First-principles data

Task: estimate the optB88-vdW//rev-vdW-DF2 result for CCC(ads) → C2(ads) + C(ads) on Mo(321) (remark: not checked against measurements).
Answer: reaction energy for separately adsorbed reactants and products -0.50 eV

Q: What does r2SCAN+rVV10//rev-vdW-DF2 give for the reaction RuO(OH)* + H* → RuO* + H2O* on Ru(10-15) (remark: this method puts whole depositions too far uphill)?
A: The reaction energy for separately adsorbed reactants and products is 0.43 eV.

Task: estimate the optB88-vdW//rev-vdW-DF2 result for CHCC(O)CCHCHC* dissociation into CCHCHCC(C)O* and CH* on Ir(111) (remark: not checked against measurements).
Answer: reaction energy for separately adsorbed reactants and products -0.22 eV

Task: estimate the HSE06-D3(BJ)//r2SCAN+rVV10 result for the reaction O-H* + Hf(OtBu)4 → O-Hf(OtBu)3* + tBuOH (Hf(OtBu)4 = tetrakis(tert-butoxo)hafnium) at a full inhibitor layer of acetic acid (bound by AcOH + OH* → C2H3O2* + H2O; 3.4 per nm²) on amorphous SiO2 with 4.1 OH per nm² (1.45 nm² cell) (remark: not checked against measurements; one patch of a glass that a learned potential made; the separated products may be too high; the slab has a lower form).
Answer: reaction energy from the separated reactants to the separated products -0.60 eV

Q: What does RPBE//rev-vdW-DF2 give for the surface reaction SiCl_ads + H_ads → HCl_ads + Si_ads on Rh(111) (remark: not checked against measurements)?
A: The reaction energy for separately adsorbed reactants and products is 1.77 eV.